Computed values

formula, case, method, result
substitutionally P-doped Σ5 (210)[001] symmetric tilt GB in fcc Cu, "boundary area 0.14 nm² per phosphorus atom, laterally clamped tension normal to the boundary at 0 K, bicrystal with 30 sites, least width 3.6 Å, boundary spacing 12 Å, clean bicrystal length as gauge length, tension counted positive", RPBE, normal stress under 15% tensile strain 9.1 GPa; normal stress under 18% tensile strain 10.1 GPa
K substituting for Au at the Σ7 (321)[1̄11] symmetric tilt grain boundary in fcc Au, "boundary area 0.32 nm² per potassium atom, laterally clamped tension normal to the boundary at 0 K, bicrystal with 44 sites, least width 5.1 Å, boundary spacing 12 Å, clean bicrystal length as gauge length, tension counted positive", r²SCAN, normal stress under 0% tensile strain -4.1 GPa; normal stress under 3% tensile strain 0.4 GPa; normal stress under 6% tensile strain 1.3 GPa; normal stress under 9% tensile strain 1.7 GPa; normal stress under 12% tensile strain 3.8 GPa; normal stress under 15% tensile strain 5.7 GPa